HfZrO4 (Pc), Si on Hf's site next to a vacancy of O, polar orthorhombic phase, Hf and Zr in alternate (001) planes, charge +2, on the O site with 2 Hf at 2.04 to 2.14 Å and 1 Zr at 2.17 Å, atom: Si with 4 O at 1.66 to 1.70 Å, part of the defect by r2SCAN ΔSCF (remark: such values missed their lab check; the frozen core may make Si's shifts 10 to 20% too large) => Si 2p binding energy minus that of silicon substituting for hafnium in charge state 0 -0.02 eV, initial-state Si 2p binding-energy shift with respect to the Si_Hf defect with charge 0 0.04 eV, core-hole screening contribution to the Si 2p binding-energy shift with respect to substitutional Si_Hf with charge 0 -0.06 eV
amorphous phase of InGaZnO4 (270 K/ps quench), Zn atom (neighbours O at 1.82, 1.90 and 2.18 Å; nearest metal Ga at 2.75 Å; 1.68 Å from the defect) at an O vacancy (charge +1; the missing O was bonded to 1 In, 1 Ga and 1 Zn; nearest metals Zn at 1.7 Å, Ga at 2.1 Å, In at 2.5 Å, Ga at 3.2 Å and Ga at 3.5 Å) by r²SCAN (remark: not checked against measurements; a learned potential made the glass; the isotropic part lacks core polarization; this form is never the stable one in HSE06) => Fermi contact term a_iso for ⁶⁷Zn 111 MHz, ⁶⁷Zn hyperfine principal value (smallest in magnitude) 99.0 MHz, intermediate-magnitude principal component of the zinc-67 hyperfine interaction 105 MHz, ⁶⁷Zn hyperfine coupling A_zz (largest-magnitude principal value) 129 MHz